Simulation summary

Calculations on GaLiS4Zn2 (space group I-42m) with derived from AMSET without the carriers' screening of phonons (r2SCAN's bands fitted to HSE06's, with spin-orbit coupling), and from the phonons' Boltzmann equation (r2SCAN) yield a peak figure of merit with holes at 600 K for the lattice scaled from 300 K of 0.105.